First-principles data

LDA gives AlB2-type HfB2 (space group P6/mmm) an average DOS within approximately ±0.2 eV of the Fermi level of 0.101 states/eV per atom. PBE gives Ti_Mn in L10 IrMn (space group #123) (1 in 16) a unit cell dimension a of 2.727 Å, a c-axis length of 3.609 Å, a doped-site bond distance d_avg, averaged over the 12 nearest neighbours of 2.703 Å and a change in average atomic volume of 1.071 %. LDA gives Nb_Re (next to 3 As, 3 Re and 3 S) in Re4As6S3 (space group #160) (1 in 8) an average DOS within approximately ±0.4 eV of the Fermi level of 0.280 states/eV per atom. SevenNet-0 (machine-learned potential) gives O_i^{0} in NaSb (space group #14) (32-atom cell, Sb-rich) a formation energy of -2.15 eV. PBE predicts that ordered SnSe1.5S0.5 (space group #166) has a mean atomic volume of 27.2 Å³ per atom. vdW-DF-cx gives Pt_Cu in C11b Hf2Cu (under -0.8% of biaxial strain in the (001) plane, 1 in 9) (remark: doubtful: it includes the strain energy of another functional's geometry) a substitutional energy of -1.91 eV. LDA gives a sheet of NbS2 (space group R-3m) (1 layer) a cleavage energy of 0.25 J/m². PBE gives InAlO3 (space group R3c) a unit cell dimension a of 5.197 Å, a c-axis length of 13.52 Å, a crystal density of 5.981 g/cm3, a nearest-neighbor distance averaged over all atoms of 1.950 Å and an average nearest-neighbor distance around Al (CN = 6) of 1.960 Å. In experiments on PtSi (Pnma), the work function is 5.4 eV (approximate mid-value of reported values). RPBE gives the (100) face of MnP-type PtSi (8.5 Å film) a WF of 4.88 eV. Measurements on GaSb (F-43m) find an electron affinity of 4.03 eV. PBEsol predicts that the (10-10) surface of wurtzite GaSb (space group P63mc) (3.7 Å film) has an electron affinity of 3.76 eV. PET-OMAD-S (machine-learned potential) gives CsRbSnIBr5 (space group Imm2) a ΔEf of -1.31 eV per atom. PBE predicts that the (110) face of NbO (space group #221) (13.8 Å film) (remark: doubtful: it includes the strain energy of another functional's geometry) has a surface energy per unit area of 2.06 J/m². PET-OMat-S (machine-learned potential) gives a neutral C-on-N antisite in Ti3CN2 (space group P-3m1) (24-atom cell, from the pure elements) a formation energy of 1.68 eV. PBEsol predicts that the (001) surface of CsBSe3 (space group P21/c) (8.9 Å film) has a calculated minimum direct energy gap of 1.683 eV. In experiments on ZrO2 (P42/nmc), the band gap is 5.8 eV (tetragonal). HSE06 gives ZrO2 (space group P42/nmc) a calculated band gap of 5.70 eV. PET-OMAD-S (machine-learned potential) predicts that beta-Sn3N4 has a ΔEf of 0.20 eV per atom.